OFR2 predicts that NbMo2Se6 (Cm) has a DOS near E_F (about ±0.2 eV) of 0.411 states/eV per atom.